DFT results

Crystal  Space group  System  Functional  Remark  Result
orthorhombic Fe4Pt5Ni7  Cmm2, No. 35  -  PBE  doubtful: it includes the strain energy of another functional's geometry  heat of formation -0.15 eV per atom
orthorhombic CSi2 (100) surface  Imm2, No. 44  8.0 Å thick layer  PET-OMat-S (machine-learned potential)  -  surface energy γ 1.62 J m⁻²